DFT (r2SCAN) gives Pa₅Sc₃ (#123) a magnetic moment of 0.00 μB per atom.
DFT (r2SCAN) predicts that Cu8Ga7NbO16 (P1) has a magnetic moment of 0.00 μB per atom.